HfZrFeIr intermetallic [F-43m] was studied in r2SCAN, where its saturation magnetisation μ_0M_s equals 0.18 T and its DOS spin polarization at E_F equals 75 %.
the lithium titanium fluoride Li4TiF7 [Imm2] was studied in r2SCAN+U, where its saturation magnetisation μ_0M_s equals 0.081 T.